NiPdFeMn (11-20) surface [P3m1, no. 156], thickness t = 6.4 Å by GGA-PBEsol (remark: doubtful) → surface energy 2.41 J/m²
PdRuP (110) surface [F-43m, no. 216], thickness t = 9.8 Å by r²SCAN → surface energy 1.66 J/m²
KBa2BiO5 [Immm], (010) surface, 12.9 Å film by MACE-MPA-0 (machine-learned potential) → surface energy 0.59 J/m²
Pt5Rh (100) surface [Cmmm, no. 65], thickness t = 7.8 Å by r²SCAN → surface energy 2.12 J/m²
InNi3 (100) surface [I4/mmm, no. 139], thickness t = 3.8 Å by r²SCAN (remark: doubtful: it includes the strain energy of another functional's geometry) → surface energy 1.58 J/m²
terbium orthotantalate (TbTaO4) [C2/c, no. 15], (010) surface plane, thickness t = 10.9 Å by MACE-MPA-0 (machine-learned potential) → surface energy 1.18 J/m²
Al2Ru3Ti (010) surface [Cmmm, no. 65], thickness t = 19.0 Å by PET-MAD-S 1.6 (machine-learned potential) → surface energy 2.30 J/m²
Mo3Ta2Ti (110) surface [P4/mmm, no. 123], thickness t = 6.7 Å by PET-OMat-S (machine-learned potential) → surface energy 2.39 J/m²
CdZnSe2 [R3m], (11-20) surface, 6.2 Å film by GGA-PBEsol → surface energy 0.36 J/m²
CrIn2TeO8 (010) surface [Cmmm, no. 65], thickness t = 6.9 Å by r²SCAN → surface energy 0.60 J/m²
fcc metallic silver (311) surface, thickness t = 8.6 Å by EAM (force field) → surface energy 0.76 J/m² [measured: Ag (Fm-3m): mean surface energy 1.14 J/m²]
La2AsTe (110) surface [P4/mmm, no. 123], thickness t = 9.4 Å by r2SCAN+SOC → surface energy 0.49 J/m²
SrMoO4 [Cmcm], (100) surface, 3.8 Å film by HSE → surface energy 0.28 J/m²
scandium monoselenide (ScSe) [P6_3/mmc, no. 194], (11-20) surface plane, thickness t = 7.5 Å by GGA-PBEsol → surface energy 1.02 J/m²
Al2GaInN4 (010) surface [C2/m, no. 12], thickness t = 6.0 Å by r²SCAN → surface energy 2.16 J/m²
Nb6CN2 (10-10) surface [P-31m, no. 162], thickness t = 13.8 Å by PET-OMat-S (machine-learned potential) → surface energy 2.38 J/m²